Relaxed structures from a DFT study of Ga on Si's site next to interstitial Cu in SiO2 (P3221)

They can include metastable forms and reference structures, such as a clean host or a free molecule. Learned potentials proposed many of the starting structures, and made any amorphous part.

A periodic cell (CuGaO96Si47, charge +1, net moment 1 μB), relaxed in HSE06:
145
Lattice="-12.4556 4.3147 0 -2.4911 -12.9442 0 7.4733 4.3147 10.9336" pbc="T T T"
Si -6.166 -10.681 0.024
Si -8.561 -6.356 0.017
Si -11.152 -2.078 0.004
O -7.105 -6.053 0.639
O -2.228 -6.106 0.61
O -11.856 -5.907 0.639
O -12.248 2.5 0.612
O -4.743 -1.853 0.666
O -9.746 -1.771 0.724
Cu 0.345 0.107 0.703
O -7.249 2.455 0.732
O -4.756 -10.407 0.765
O -4.671 -6.824 1.146
O -12.218 -2.552 1.117
O -2.267 -2.599 1.083
O -7.248 -2.52 1.081
O -9.753 1.727 1.09
O -4.741 1.805 1.134
O -2.255 -11.067 1.229
O -9.511 -6.835 1.233
Si -1.205 -6.575 1.764
Si -10.981 -6.516 1.819
Si -6.113 -6.548 1.812
Si -8.657 -2.254 1.813
Si -3.695 -2.284 1.803
Si -11.147 2.019 1.793
Si -3.719 -10.796 1.918
Si -6.159 2.056 1.852
O -11.63 -7.888 2.402
O -6.652 -7.909 2.483
O -1.725 -7.925 2.482
O -9.13 -3.614 2.531
O -1.574 0.681 2.534
O -4.16 -3.6 2.586
O 0.749 -3.541 2.585
O 1.34 -0.896 2.633
O -6.606 0.695 2.579
O -3.503 -1.067 2.838
O -1.077 -5.404 2.876
O -8.507 -1.095 2.92
O -6.042 3.25 2.926
O -3.607 -9.67 3.038
O -6.009 -5.415 2.958
O -10.902 -5.485 3.059
Si -10.107 4.409 3.503
Si -7.58 -8.589 3.614
Si -2.587 -0.011 3.625
Si -2.611 -8.559 3.67
Si -10.012 -4.306 3.69
Si -5.116 -4.295 3.688
Si -0.178 -4.335 3.667
Si -7.584 -0.003 3.653
O 1.431 1.188 4.235
O -8.504 -7.485 4.338
O -8.555 1.097 4.315
O -3.497 1.14 4.269
O -3.523 -7.442 4.366
O -1.129 -3.269 4.399
O -10.992 -3.226 4.372
O -6.075 -3.198 4.373
O -9.296 3.57 4.589
O 0.798 -5.032 4.732
O -4.136 3.651 4.712
O -1.653 -9.258 4.76
O -4.194 -4.954 4.837
O -9.042 -4.937 4.816
O -6.684 -0.687 4.796
O -1.724 -0.749 4.764
Si -8.721 2.291 5.382
Si -3.705 2.267 5.412
Si 1.29 2.287 5.421
Si 1.304 -6.375 5.47
Si -8.631 -6.348 5.474
Si -3.669 -6.317 5.51
Si -1.256 -2.103 5.511
Si -6.201 -2.048 5.499
O -7.305 2.696 6.039
O -7.213 -6.143 6.209
O -2.242 -6.044 6.199
O -9.737 -1.773 6.182
O -4.771 -1.782 6.191
O 0.174 -1.821 6.191
O -2.33 2.493 6.214
O 2.696 2.501 6.174
O -4.86 1.771 6.42
O 2.692 -2.478 6.52
O 0.183 1.771 6.47
O -4.708 -6.832 6.631
O 0.238 -6.827 6.59
O -2.321 -2.562 6.633
O -7.25 -2.5 6.638
O -7.247 6.135 6.557
Si -6.269 2.092 7.126
Si -6.15 -6.628 7.31
Si -1.18 -6.553 7.303
Si 1.289 -2.256 7.277
Si -8.686 -2.233 7.314
Si -3.737 -2.24 7.336
Si -1.2 2.02 7.262
Si 3.786 2.049 7.273
O -6.91 0.748 7.722
O -1.679 -7.926 7.977
O 3.299 -7.93 8.009
O 0.842 -3.633 7.984
O -1.641 0.649 7.983
O 3.322 0.682 7.984
O -4.136 4.93 7.975
O -4.325 -3.536 8.103
O -6.04 3.15 8.327
O -1.035 -5.419 8.439
O -3.559 -1.083 8.435
O 1.44 -1.104 8.392
O -1.01 3.169 8.378
O 3.929 3.195 8.413
O -6.053 -5.508 8.474
O 3.864 -5.418 8.458
Si -7.689 0.128 8.996
Si 2.362 -8.635 9.103
Si -0.082 -4.312 9.118
Si -2.572 -0.012 9.126
Si 2.358 0.013 9.096
Si -5.1 4.225 9.051
Si -0.099 4.287 9.085
Si -5.145 -4.388 9.183
O 3.807 -3.084 9.688
O 1.396 1.13 9.744
O -6.069 5.339 9.731
O -1.003 -3.209 9.839
O -3.495 1.116 9.804
O -1.068 5.356 9.807
O 1.468 -7.558 9.881
O -6.162 -3.47 10.087
O -6.62 -0.34 10.077
O -4.132 -5.072 10.232
O 0.862 -5.016 10.221
O -1.64 -0.705 10.241
O -4.214 3.591 10.234
O 0.848 3.637 10.216
O 5.825 3.582 10.22
O 3.268 -0.613 10.275
Si 6.197 2.137 10.842
Si 3.782 -2.012 10.894
Ga -5.992 -1.751 10.885
Si 1.292 2.249 10.898
Si -1.166 6.502 10.924

A periodic cell (CuGaO96Si47), relaxed in HSE06:
145
Lattice="-12.4556 4.3147 0 -2.4911 -12.9442 0 7.4733 4.3147 10.9336" pbc="T T T"
Si -6.166 -10.675 0.018
Si -8.601 -6.385 0.037
Si -11.168 -2.106 0.015
Cu -14.614 -8.578 0.201
O -4.756 -10.392 0.731
O -7.148 -6.085 0.671
O -2.256 -6.091 0.654
O -11.88 -5.87 0.701
O -9.758 -1.811 0.734
O -4.785 -1.809 0.709
O -12.328 2.443 0.718
O -7.272 2.486 0.732
O -9.793 1.799 1.043
O -12.238 -2.555 1.129
O -2.344 -2.638 1.113
O -7.265 -2.53 1.103
O -4.761 1.831 1.124
O -2.252 -11.108 1.177
O -9.557 -6.88 1.239
O -4.7 -6.813 1.163
Si -6.144 -6.571 1.836
Si -1.22 -6.583 1.791
Si -11.023 -6.544 1.849
Si -8.674 -2.265 1.836
Si -3.746 -2.288 1.841
Si -11.173 2.02 1.819
Si -6.181 2.065 1.84
Si -3.684 -10.847 1.851
O -11.683 -7.912 2.425
O -6.656 -7.944 2.505
O -1.727 -7.937 2.5
O 0.824 -3.65 2.533
O -1.686 0.7 2.504
O -9.133 -3.626 2.559
O -4.243 -3.616 2.587
O -6.63 0.694 2.556
O -1.072 -5.426 2.916
O -8.526 -1.092 2.933
O -3.539 -1.11 2.914
O 1.388 -1.073 2.858
O -6.059 3.233 2.945
O -3.601 -9.717 2.998
O -6.064 -5.444 2.992
O -10.88 -5.529 3.105
Si -7.587 -8.62 3.638
Si -0.121 -4.354 3.646
Si -2.603 -0.007 3.623
Si -10.114 4.356 3.556
Si -2.63 -8.613 3.652
Si -10.003 -4.334 3.718
Si -5.157 -4.327 3.711
Si -7.589 0.003 3.653
O -8.535 1.114 4.336
O -3.541 1.087 4.334
O 1.404 1.129 4.284
O -8.496 -7.505 4.362
O -3.547 -7.497 4.358
O -10.972 -3.249 4.408
O -6.101 -3.236 4.425
O -1.032 -3.232 4.352
O 0.822 -5.052 4.749
O -1.653 -0.707 4.72
O -9.198 3.638 4.666
O -4.153 3.613 4.739
O -1.673 -9.299 4.757
O -9.019 -4.951 4.838
O -4.203 -5.002 4.822
O -6.674 -0.699 4.776
Si -3.699 2.24 5.449
Si -8.676 2.312 5.409
Si 1.281 2.257 5.433
Si -8.618 -6.365 5.495
Si -3.677 -6.367 5.495
Si 1.32 -6.39 5.497
Si -1.169 -2.057 5.451
Si -6.193 -2.046 5.515
O -7.245 2.666 6.061
O -7.2 -6.156 6.223
O -2.244 -6.093 6.175
O -9.734 -1.784 6.234
O -4.745 -1.783 6.173
O 0.246 -1.776 6.163
O -2.304 2.485 6.213
O 2.704 2.48 6.154
O -4.813 1.762 6.51
O 0.203 1.781 6.534
O -4.709 -6.883 6.623
O 0.239 -6.844 6.602
O -2.245 -2.507 6.559
O 2.739 -2.459 6.556
O -7.237 6.128 6.578
O -7.238 -2.461 6.668
Si -6.239 2.083 7.181
Si -6.13 -6.616 7.33
Si -1.184 -6.561 7.297
Si -3.664 -2.257 7.273
Si 1.32 -2.227 7.282
Si -1.196 2.032 7.293
Si 3.785 2.057 7.269
Si -8.668 -2.22 7.368
O -6.884 0.747 7.783
O -4.132 -3.642 7.946
O -1.672 -7.922 8.003
O 0.834 -3.596 7.98
O -1.642 0.669 8.026
O 3.33 0.706 8.018
O -4.142 4.971 8.035
O 3.328 -7.921 8.066
O -5.985 -5.457 8.438
O -1.042 -5.395 8.399
O -3.523 -1.124 8.411
O 1.448 -1.077 8.405
O -6.038 3.168 8.358
O -1.036 3.202 8.394
O 3.898 3.241 8.366
O 3.876 -5.396 8.502
Si 2.348 -8.642 9.116
Si -5.059 -4.3 9.088
Si -0.09 -4.301 9.101
Si -2.584 -0.034 9.138
Si 2.356 0.041 9.122
Si -7.683 0.149 9.061
Si -5.104 4.239 9.097
Si -0.126 4.322 9.104
O 3.789 -3.041 9.696
O -6.029 -3.216 9.769
O -1.02 -3.217 9.839
O -3.527 1.075 9.822
O 1.392 1.164 9.76
O -6.089 5.31 9.801
O -1.079 5.426 9.788
O 1.441 -7.565 9.882
O -4.111 -4.981 10.211
O 0.852 -5.019 10.193
O -6.65 -0.269 10.187
O 5.751 3.514 10.22
O -4.195 3.568 10.239
O -1.659 -0.724 10.264
O 3.245 -0.587 10.315
O 0.79 3.658 10.255
Si 3.762 -1.993 10.922
Ga -6.012 -1.747 10.913
Si 6.168 2.114 10.918
Si 1.264 2.273 10.924
Si -1.196 6.579 10.908

A periodic cell (CuGaO96Si47, charge +1, net moment 1 μB), relaxed in DD-r2SCAN (41.7% exact exchange):
145
Lattice="-12.2604 4.2471 0 -2.4521 -12.7414 0 7.3562 4.2471 10.7833" pbc="T T T"
Si -6.048 -10.492 0.041
Si -8.417 -6.237 0.027
Si -10.966 -2.03 0.005
O -6.956 -5.964 0.616
O -2.159 -6.008 0.583
O -11.639 -5.821 0.619
O -4.621 -1.828 0.625
O -12.013 2.426 0.583
O -4.629 -10.224 0.735
O -9.548 -1.752 0.683
Cu 0.367 0.09 0.736
O -7.075 2.41 0.678
O -2.19 -2.59 1.101
O -11.989 -2.519 1.133
O -7.086 -2.495 1.11
O -9.543 1.695 1.126
O -4.56 -6.725 1.17
O -4.609 1.767 1.174
O -2.175 -10.886 1.27
O -9.326 -6.728 1.254
Si -1.177 -6.5 1.747
Si -6.008 -6.476 1.801
Si -10.8 -6.434 1.805
Si -8.509 -2.255 1.793
Si -3.624 -2.285 1.781
Si -10.954 1.95 1.778
Si -6.045 1.992 1.83
Si -3.642 -10.631 1.91
O -11.459 -7.803 2.347
O -6.566 -7.838 2.424
O -1.717 -7.849 2.423
O -9.011 -3.613 2.464
O -4.126 -3.595 2.52
O 0.741 -3.536 2.547
O -6.53 0.632 2.504
O -1.558 0.637 2.467
O 1.29 -0.9 2.608
O -3.457 -1.1 2.838
O -1.077 -5.367 2.882
O -8.4 -1.135 2.928
O -5.976 3.152 2.929
O -5.942 -5.383 2.972
O -3.579 -9.551 3.061
O -10.762 -5.438 3.06
Si -9.971 4.341 3.463
Si -7.49 -8.464 3.572
Si -2.591 -8.423 3.635
Si -0.2 -4.276 3.636
Si -9.883 -4.246 3.648
Si -7.493 -0.015 3.605
Si -2.561 -0.012 3.574
Si -5.065 -4.236 3.651
O -8.452 1.105 4.218
O -3.464 1.154 4.169
O 1.394 1.21 4.157
O -8.396 -7.337 4.251
O -3.484 -7.279 4.28
O -1.143 -3.179 4.304
O -10.844 -3.14 4.285
O -6.008 -3.116 4.291
O -9.18 3.54 4.573
O -1.641 -9.072 4.746
O 0.751 -4.921 4.739
O -1.708 -0.692 4.739
O -4.101 3.622 4.696
O -8.925 -4.829 4.792
O -4.147 -4.834 4.82
O -6.599 -0.638 4.77
Si -3.632 2.239 5.341
Si -8.575 2.259 5.315
Si 1.296 -6.265 5.415
Si -8.478 -6.234 5.407
Si -3.591 -6.192 5.446
Si -6.09 -1.995 5.434
Si -1.223 -2.049 5.44
Si 1.293 2.275 5.363
O -7.147 2.629 5.93
O -7.045 -6.049 6.088
O -2.15 -5.947 6.087
O -9.535 -1.755 6.076
O -4.646 -1.752 6.075
O 0.222 -1.801 6.068
O -2.241 2.445 6.091
O 2.711 2.469 6.07
O -4.735 1.715 6.374
O 0.237 1.737 6.434
O 2.696 -2.458 6.477
O -7.078 6.028 6.518
O -4.579 -6.727 6.587
O 0.286 -6.741 6.56
O -7.084 -2.458 6.599
O -2.236 -2.521 6.585
Si -6.155 2.016 7.035
Si -6.035 -6.552 7.215
Si -1.148 -6.483 7.216
Si 1.28 -2.253 7.185
Si -8.532 -2.223 7.23
Si -3.666 -2.233 7.241
Si -1.166 1.953 7.17
Si 3.751 1.991 7.19
O -6.816 0.684 7.601
O -1.682 -7.854 7.834
O 0.798 -3.624 7.849
O -1.64 0.582 7.838
O 3.252 0.625 7.847
O -4.086 4.802 7.827
O 3.244 -7.852 7.884
O -4.276 -3.536 7.947
O -5.963 3.046 8.249
O 1.392 -1.131 8.318
O -1.025 3.065 8.313
O -5.983 -5.47 8.401
O -1.046 -5.386 8.376
O 3.778 -5.369 8.389
O -3.533 -1.117 8.373
O 3.864 3.096 8.355
Si -7.596 0.121 8.887
Si -5.04 4.147 8.925
Si 2.321 -8.51 9.001
Si -0.113 -4.252 9.006
Si -2.557 -0.022 9.008
Si 2.297 0.005 8.978
Si -0.129 4.208 8.967
Si -5.09 -4.323 9.062
O 3.721 -3.002 9.534
O -3.464 1.132 9.633
O 1.352 1.142 9.581
O -6.001 5.28 9.552
O -1.082 5.3 9.643
O 1.44 -7.407 9.73
O -1.017 -3.125 9.68
O -6.09 -3.394 9.937
O -6.548 -0.304 9.986
O -4.089 -4.962 10.133
O 0.822 -4.901 10.131
O -1.626 -0.652 10.144
O -4.166 3.572 10.133
O 0.81 3.611 10.117
O 5.738 3.552 10.136
O 3.195 -0.572 10.175
Si 6.116 2.096 10.699
Si 3.73 -1.965 10.755
Ga -5.894 -1.711 10.752
Si 1.286 2.227 10.754
Si -1.129 6.415 10.778

A periodic cell (CuGaO96Si47), relaxed in DD-r2SCAN (41.7% exact exchange):
145
Lattice="-12.2604 4.2471 0 -2.4521 -12.7414 0 7.3562 4.2471 10.7833" pbc="T T T"
Si -6.045 -10.489 0.025
Si -8.451 -6.27 0.038
Si -10.98 -2.062 0.007
Cu -14.5 -8.391 0.114
O -6.99 -5.999 0.632
O -2.18 -5.988 0.616
O -4.623 -10.223 0.692
O -11.643 -5.787 0.664
O -9.557 -1.793 0.681
O -4.657 -1.78 0.654
O -12.08 2.37 0.656
O -7.094 2.453 0.667
O -2.26 -2.622 1.128
O -12.005 -2.525 1.139
O -7.097 -2.497 1.123
O -9.575 1.772 1.074
O -2.161 -10.927 1.203
O -4.582 -6.717 1.177
O -4.628 1.794 1.154
O -9.36 -6.777 1.255
Si -3.6 -10.692 1.834
Si -10.832 -6.466 1.826
Si -6.032 -6.5 1.812
Si -1.188 -6.504 1.763
Si -8.522 -2.262 1.806
Si -3.673 -2.284 1.808
Si -10.979 1.962 1.788
Si -6.067 2.008 1.809
O -6.565 -7.871 2.437
O -1.722 -7.853 2.432
O -11.506 -7.826 2.363
O -1.664 0.646 2.425
O -9.005 -3.624 2.483
O -4.208 -3.606 2.507
O -11.447 0.611 2.476
O -6.556 0.64 2.472
O 1.338 -1.08 2.834
O -1.068 -5.381 2.908
O -8.416 -1.127 2.929
O -3.497 -1.137 2.902
O -5.99 3.14 2.937
O -3.564 -9.605 3.006
O -5.992 -5.409 2.987
O -10.737 -5.476 3.091
Si -9.98 4.287 3.503
Si -7.493 -8.49 3.587
Si -2.609 -8.477 3.609
Si -0.136 -4.286 3.598
Si -7.497 -0.004 3.596
Si -2.579 -0.008 3.562
Si -9.872 -4.27 3.663
Si -5.103 -4.265 3.657
O -1.038 -3.138 4.242
O -8.433 1.123 4.233
O -3.506 1.111 4.215
O 1.365 1.151 4.194
O -8.384 -7.351 4.264
O -3.514 -7.343 4.269
O -10.821 -3.155 4.304
O -6.031 -3.152 4.326
O -9.079 3.611 4.637
O -1.658 -9.111 4.732
O 0.782 -4.932 4.737
O -1.648 -0.651 4.692
O -6.584 -0.647 4.739
O -4.115 3.591 4.716
O -4.152 -4.884 4.787
O -8.907 -4.84 4.807
Si -8.532 2.285 5.331
Si 1.315 -6.272 5.426
Si -8.466 -6.247 5.419
Si -3.601 -6.241 5.422
Si -6.08 -1.993 5.434
Si -1.135 -2.003 5.368
Si -3.626 2.216 5.366
Si 1.283 2.244 5.362
O -7.088 2.6 5.942
O -4.622 -1.758 6.047
O 0.292 -1.752 6.035
O 2.717 2.446 6.037
O -7.034 -6.055 6.095
O -2.154 -5.994 6.052
O -9.532 -1.761 6.119
O -2.219 2.436 6.083
O -4.689 1.705 6.446
O -2.158 -2.476 6.499
O 2.741 -2.433 6.501
O 0.255 1.752 6.486
O -7.069 6.021 6.529
O -4.582 -6.765 6.574
O 0.287 -6.752 6.554
O -7.074 -2.425 6.61
Si -6.124 2.004 7.075
Si -6.018 -6.532 7.23
Si -1.15 -6.49 7.196
Si -3.59 -2.253 7.166
Si 1.311 -2.222 7.179
Si -1.163 1.97 7.192
Si 3.746 1.993 7.172
Si -8.511 -2.211 7.271
O -6.787 0.679 7.648
O -1.673 -7.85 7.847
O -4.082 -3.64 7.786
O 0.796 -3.588 7.833
O 3.271 -7.843 7.927
O -1.636 0.605 7.874
O 3.257 0.641 7.866
O -4.095 4.85 7.88
O -1.047 -5.364 8.327
O -3.486 -1.163 8.332
O 1.396 -1.106 8.323
O -5.959 3.059 8.266
O -1.054 3.106 8.317
O 3.827 3.135 8.298
O -5.922 -5.408 8.363
O 3.798 -5.352 8.423
Si -7.58 0.138 8.94
Si 2.3 -8.518 8.997
Si -5 -4.23 8.954
Si -0.113 -4.243 8.978
Si -2.563 -0.047 9.011
Si 2.295 0.029 8.993
Si -5.045 4.158 8.96
Si -0.153 4.247 8.975
O 3.713 -2.968 9.536
O -5.945 -3.12 9.585
O -3.494 1.083 9.645
O 1.352 1.174 9.59
O -6.03 5.244 9.613
O -1.084 5.377 9.616
O 1.413 -7.417 9.722
O -1.03 -3.138 9.671
O -4.07 -4.865 10.101
O 0.823 -4.906 10.092
O -6.563 -0.237 10.077
O -4.148 3.544 10.126
O 5.664 3.481 10.12
O 0.757 3.632 10.141
O -1.64 -0.676 10.156
O 3.176 -0.552 10.199
Si 3.717 -1.948 10.771
Ga -5.895 -1.705 10.763
Si 6.092 2.066 10.766
Si 1.262 2.253 10.768
Si -1.156 6.499 10.754

A periodic cell (CuGaO96Si47, charge +1, net moment 1 μB), relaxed in r2SCAN:
145
Lattice="-12.2978 4.2601 0 -2.4596 -12.7802 0 7.3787 4.2601 10.8319" pbc="T T T"
Si -6.059 -10.517 0.031
Si -8.444 -6.249 0.028
Si -10.99 -2.022 0.006
O -6.96 -5.981 0.602
O -2.144 -6.011 0.568
O -11.643 -5.831 0.595
O -4.603 -1.82 0.606
O -12.016 2.435 0.56
O -4.603 -10.261 0.691
O -9.544 -1.748 0.661
Cu 0.412 0.091 0.739
O -7.062 2.439 0.652
O -2.163 -2.6 1.139
O -7.073 -2.511 1.146
O -4.552 -6.753 1.193
O -11.999 -2.525 1.162
O -9.536 1.69 1.157
O -4.589 1.762 1.201
O -2.137 -10.928 1.311
O -9.337 -6.763 1.279
Si -10.834 -6.466 1.813
Si -6.023 -6.509 1.811
Si -1.176 -6.528 1.755
Si -8.526 -2.272 1.804
Si -3.627 -2.302 1.792
Si -10.976 1.939 1.788
Si -6.053 1.989 1.834
Si -3.649 -10.685 1.907
O -11.508 -7.853 2.34
O -6.582 -7.895 2.421
O -1.721 -7.904 2.409
O -9.043 -3.653 2.452
O -4.142 -3.642 2.504
O 0.742 -3.596 2.518
O -6.559 0.605 2.481
O -1.58 0.617 2.466
O 1.277 -0.944 2.676
O -1.112 -5.406 2.926
O -3.501 -1.126 2.887
O -5.987 -5.417 3.007
O -8.452 -1.156 2.968
O -6.012 3.14 2.965
O -3.614 -9.593 3.071
O -10.824 -5.468 3.088
Si -10.01 4.351 3.492
Si -7.522 -8.493 3.593
Si -2.613 -8.451 3.642
Si -0.213 -4.29 3.648
Si -7.528 -0.011 3.618
Si -2.59 -0.013 3.599
Si -9.929 -4.258 3.661
Si -5.092 -4.251 3.665
O -8.444 -7.345 4.247
O -8.496 1.135 4.212
O -3.507 1.172 4.175
O 1.367 1.223 4.163
O -3.521 -7.285 4.266
O -1.163 -3.161 4.29
O -10.897 -3.126 4.28
O -6.044 -3.105 4.284
O -9.191 3.596 4.637
O -4.12 3.658 4.75
O -1.662 -9.079 4.784
O 0.747 -4.902 4.784
O -8.965 -4.821 4.831
O -1.722 -0.66 4.792
O -6.62 -0.606 4.808
O -4.166 -4.825 4.862
Si -8.587 2.278 5.347
Si 1.308 -6.269 5.439
Si -8.5 -6.245 5.43
Si -3.635 2.255 5.375
Si 1.3 2.29 5.388
Si -3.599 -6.208 5.465
Si -6.101 -1.987 5.453
Si -1.219 -2.044 5.462
O -7.133 2.635 5.949
O -7.04 -6.053 6.089
O -2.134 -5.964 6.09
O 0.25 -1.796 6.069
O -9.538 -1.739 6.085
O -4.633 -1.744 6.078
O -2.209 2.465 6.091
O 2.752 2.49 6.059
O -4.71 1.708 6.449
O 2.733 -2.476 6.53
O 0.275 1.734 6.502
O -4.571 -6.768 6.63
O 0.314 -6.771 6.61
O -7.079 -2.472 6.645
O -2.216 -2.544 6.634
O -7.071 6.032 6.572
Si -6.16 2.005 7.083
Si -6.05 -6.587 7.24
Si -1.145 -6.516 7.246
Si 1.29 -2.269 7.217
Si -1.161 1.953 7.208
Si 3.765 1.987 7.213
Si -8.55 -2.238 7.262
Si -3.67 -2.248 7.27
O -6.831 0.65 7.627
O -1.687 -7.91 7.847
O -4.114 4.787 7.834
O 3.248 -7.903 7.889
O 0.794 -3.661 7.863
O -1.652 0.56 7.854
O 3.249 0.601 7.853
O -4.298 -3.573 7.957
O -6.006 3.031 8.326
O -1.074 -5.422 8.434
O -3.565 -1.138 8.432
O 1.368 -1.149 8.377
O -1.055 3.062 8.379
O 3.84 3.095 8.399
O -6.018 -5.514 8.456
O 3.779 -5.407 8.455
Si -7.629 0.12 8.935
Si 2.308 -8.535 9.03
Si -0.128 -4.265 9.046
Si 2.29 0.007 9.016
Si -5.068 4.16 8.971
Si -0.139 4.223 9.011
Si -5.121 -4.341 9.098
Si -2.576 -0.02 9.052
O 3.708 -2.995 9.558
O 1.336 1.165 9.608
O -6.043 5.31 9.582
O 1.408 -7.409 9.734
O -1.051 -3.119 9.7
O -3.5 1.151 9.657
O -1.101 5.346 9.662
O -6.152 -3.378 9.943
O -6.576 -0.26 10.072
O -4.115 -4.941 10.21
O 0.819 -4.885 10.2
O -1.632 -0.626 10.212
O 3.203 -0.546 10.235
O -4.172 3.617 10.199
O 5.732 3.58 10.19
O 0.807 3.651 10.191
Si 6.139 2.119 10.75
Si 3.745 -1.959 10.802
Ga -5.901 -1.696 10.797
Si 1.299 2.246 10.807
Si -1.122 6.452 10.828

A periodic cell (CuGaO96Si47), relaxed in r2SCAN:
145
Lattice="-12.2978 4.2601 0 -2.4596 -12.7802 0 7.3787 4.2601 10.8319" pbc="T T T"
Si -6.061 -10.51 0.016
Si -8.479 -6.277 0.032
Si -11.005 -2.048 0.004
Cu -11.883 4.312 0.334
O -6.996 -6.011 0.614
O -2.167 -5.992 0.598
O -11.661 -5.797 0.636
O -4.636 -1.78 0.631
O -12.075 2.389 0.644
O -7.081 2.477 0.639
O -4.609 -10.253 0.659
O -9.555 -1.784 0.658
O -9.563 1.753 1.108
O -2.139 -10.97 1.241
O -4.576 -6.749 1.193
O -2.222 -2.625 1.164
O -12.017 -2.531 1.163
O -7.087 -2.509 1.156
O -4.612 1.782 1.178
O -9.376 -6.807 1.27
Si -3.616 -10.74 1.839
Si -10.871 -6.494 1.825
Si -6.048 -6.53 1.816
Si -1.189 -6.533 1.768
Si -8.541 -2.277 1.814
Si -3.67 -2.3 1.815
Si -10.988 1.942 1.811
Si -6.076 2.003 1.811
O -11.554 -7.876 2.349
O -6.586 -7.922 2.429
O -1.728 -7.91 2.413
O -1.684 0.625 2.429
O -9.04 -3.662 2.467
O -4.211 -3.651 2.488
O -11.492 0.568 2.459
O -6.586 0.613 2.451
O -1.103 -5.421 2.948
O -3.539 -1.158 2.944
O 1.344 -1.132 2.902
O -3.605 -9.646 3.026
O -6.029 -5.44 3.015
O -8.469 -1.146 2.968
O -6.025 3.129 2.968
O -10.804 -5.505 3.113
Si -10.01 4.296 3.529
Si -7.527 -8.517 3.603
Si -2.629 -8.505 3.615
Si -0.157 -4.303 3.616
Si -7.532 -0.001 3.608
Si -2.612 -0.008 3.589
Si -9.924 -4.282 3.671
Si -5.123 -4.277 3.666
O -1.071 -3.128 4.234
O -3.554 1.131 4.223
O -8.477 1.152 4.228
O 1.345 1.16 4.196
O -8.439 -7.359 4.257
O -3.543 -7.345 4.257
O -10.882 -3.143 4.292
O -6.063 -3.139 4.312
O -1.673 -0.628 4.748
O -9.084 3.666 4.69
O -1.672 -9.12 4.765
O -4.166 -4.871 4.826
O 0.772 -4.915 4.783
O -8.951 -4.832 4.84
O -6.604 -0.616 4.776
O -4.133 3.632 4.764
Si -8.491 -6.258 5.437
Si -3.605 -6.252 5.441
Si 1.323 -6.28 5.446
Si -1.144 -2.005 5.398
Si -3.63 2.238 5.397
Si -8.543 2.306 5.36
Si 1.294 2.257 5.384
Si -6.089 -1.987 5.45
O 0.311 -1.752 6.04
O -4.609 -1.75 6.049
O 2.756 2.467 6.031
O -7.075 2.611 5.959
O -7.031 -6.061 6.086
O -2.135 -6.006 6.057
O -9.532 -1.751 6.113
O -2.188 2.459 6.078
O 2.773 -2.445 6.548
O -4.665 1.713 6.521
O 0.289 1.746 6.543
O -4.573 -6.801 6.614
O 0.316 -6.784 6.604
O -2.146 -2.509 6.558
O -7.064 6.028 6.581
O -7.067 -2.443 6.651
Si -6.131 2.002 7.123
Si -6.036 -6.567 7.25
Si -1.146 -6.522 7.227
Si -3.604 -2.271 7.203
Si 1.317 -2.239 7.21
Si -1.157 1.967 7.221
Si 3.763 1.994 7.2
Si -8.529 -2.227 7.294
O -6.802 0.651 7.668
O -4.127 -3.669 7.812
O 0.797 -3.627 7.847
O -1.679 -7.906 7.858
O 3.275 -7.893 7.926
O -1.65 0.58 7.88
O 3.256 0.619 7.874
O -4.121 4.829 7.873
O -6.009 3.053 8.345
O 3.812 3.134 8.349
O -5.968 -5.456 8.417
O -1.071 -5.4 8.387
O -3.524 -1.18 8.393
O 1.371 -1.124 8.378
O -1.078 3.095 8.379
O 3.792 -5.383 8.473
Si 2.295 -8.537 9.031
Si -5.051 -4.252 9.002
Si -0.129 -4.253 9.018
Si -2.585 -0.042 9.049
Si 2.287 0.03 9.029
Si -7.615 0.137 8.978
Si -5.073 4.179 9.001
Si -0.16 4.256 9.015
O -6.023 -3.137 9.63
O 3.702 -2.961 9.554
O 1.333 1.192 9.616
O -6.057 5.297 9.636
O -1.104 5.407 9.636
O 1.384 -7.407 9.718
O -1.063 -3.123 9.683
O -3.528 1.112 9.663
O -6.594 -0.203 10.146
O -4.094 -4.859 10.166
O 0.813 -4.882 10.17
O -1.648 -0.643 10.219
O 5.661 3.532 10.19
O -4.157 3.595 10.191
O 0.761 3.669 10.208
O 3.182 -0.528 10.257
Si 3.732 -1.945 10.814
Ga -5.914 -1.696 10.8
Si 6.119 2.11 10.811
Si 1.277 2.269 10.819
Si -1.148 6.525 10.8
